Simulation summary

According to HSE06+D3, ordered Hf$_{0.5}$Ti$_{0.5}$S$_3$ (space group Pm) has a ΔE$_{mix}$ vs. P21/m HfS$_3$ and P21/m TiS$_3$ of 12.46 meV/atom.